Crystal; Symmetry; Theory; Result; experiment
LiNbO3-type FeScO3; R3c; r2SCAN+U; "density 4.54 g/cc; E_hull (compound itself excluded from the hull) 31 meV per atom"; -
NaCaP; P-62m; r2SCAN+rVV10; "density 2.15 g/cc; atomization energy per atom 3.18 eV atom⁻¹"; -
NbDyN2; P6_3/mmc, No. 194; DFT-r2SCAN; "density 9.67 g/cc; E_hull (compound itself excluded from the hull) -14 meV per atom; electronic DOS g(EF) 0.00 per eV per atom"; -
Cu2SrS2; P-3m1, No. 164; DFT-r2SCAN; "density 5.00 g/cc; atomization energy per atom 4.18 eV atom⁻¹"; -
TaNbB4; Cmcm; DFT-r2SCAN; "density 9.57 g/cc; E_hull (compound itself excluded from the hull) 31 meV per atom; atomization energy per atom 7.25 eV atom⁻¹; electronic DOS g(EF) 0.34 per eV per atom"; -
KHCl2; I4/mcm; r2SCAN+rVV10; "density 2.04 g/cc; E_hull (compound itself excluded from the hull) -21 meV per atom; atomization energy per atom 2.97 eV atom⁻¹"; -
GaTeI; Pmn21; r2SCAN+rVV10; "density 5.15 g/cc; E_hull (compound itself excluded from the hull) -38 meV per atom; atomization energy per atom 2.82 eV atom⁻¹"; GaTeI (phase not stated): density 4.75 g/cm³
trigonal thallous molybdate; -; DFT-r2SCAN; "density 6.83 g/cc; E_hull (compound itself excluded from the hull) 9 meV per atom; atomization energy per atom 4.69 eV atom⁻¹"; -
LiCaAs; Pnma; r2SCAN+rVV10; "density 3.33 g/cc; atomization energy per atom 3.54 eV atom⁻¹"; -
SrAl2O4; P21; DFT-r2SCAN; "density 3.56 g/cc; E_hull (compound itself excluded from the hull) -7 meV per atom; atomization energy per atom 6.23 eV atom⁻¹"; -
Li2KP; Pmmn, No. 59; DFT-r2SCAN; "density 1.61 g/cc; E_hull (compound itself excluded from the hull) -15 meV per atom; atomization energy per atom 2.51 eV atom⁻¹"; -
hexagonal antiperovskite Ba3SbN; -; r2SCAN+rVV10; "density 5.59 g/cc; E_hull (compound itself excluded from the hull) -148 meV per atom; atomization energy per atom 3.99 eV atom⁻¹"; -
SnLa; P4/mmm, No. 123; DFT-PBE; "density 6.97 g/cc; E_hull (compound itself excluded from the hull) 104 meV per atom; atomization energy per atom 4.41 eV atom⁻¹; electronic DOS g(EF) 1.04 per eV per atom"; -
InScS3; R-3, No. 148; r2SCAN+rVV10; "density 3.96 g/cc; E_hull (compound itself excluded from the hull) 31 meV per atom; atomization energy per atom 4.68 eV atom⁻¹"; -
KAlC2N4; I4/mcm, No. 140; DFT-r2SCAN; "density 1.84 g/cc; atomization energy per atom 5.39 eV atom⁻¹"; -
manganese germanium diarsenide (MnGeAs2); I-42d, No. 122; DFT-r2SCAN; "density 4.91 g/cc; E_hull (compound itself excluded from the hull) 62 meV per atom; atomization energy per atom 3.40 eV atom⁻¹"; -